Calculated properties

| Formula | Symmetry | System | Method | Remark | CQ(⁶⁹Ga) [MHz] | Spin density integrated over the atom's Voronoi cell [electrons] |
|---|---|---|---|---|---|---|
| wurtzite GaN | P63mc | F on N's site next to a vacancy of Ga, charge +1, spin 1, about Cs symmetry, nucleus: Ga with 4 N at 1.92 to 1.95 Å, 1.92 Å from the atom with the most spin, mean of 2 alike | DD-PBE0 on HSE06 geometries | the ground state is unsure | -9.40 | -0.004 |
| InGaZnO4 | P2/m | Hg atom occupying a Ga lattice site (Hg_Ga), Ga and Zn ordered in rows, charge 0, spin 1/2, about Cs symmetry, nucleus: Ga with 5 O at 1.90 to 2.02 Å, 1.93 Å from the atom with the most spin | DD-PBE0 on HSE06 geometries | - | 17.0 | -0.004 |